Simulation summary

| Formula | Space group | Method | Result |
|---|---|---|---|
| Ag3 Br6 I2 Th1 | C2/m | r²SCAN+rVV10 | quadrupole coupling size (I) 786 MHz; highest NQR line (I) 224 MHz |
| tetragonal Sr$_2$Ir$_4$Ge$_3$Sb | P$\bar{4}$m2 | r2SCAN | quadrupole coupling size (Sb) 196 MHz; highest NQR line (Sb) 58.7 MHz |